Simulation summary

With GGA-PBEsol, we obtain for the band of the antisymmetric C-H stretch of CH3 bonded to O (6 modes per cell) at the reacting site after the step O-H* + Si(nPr)(OMe)3 → O-Si(OMe)3* + C3H8 on amorphous SiO2 with 4.1 OH per nm² (1.5 nm² cell) (remark: not checked against measurements; one small patch, and a learned potential made the glass; the product may have lower forms; rough, from few k-points) a total in-plane IR intensity per cell (both components added) of 600 km/mol.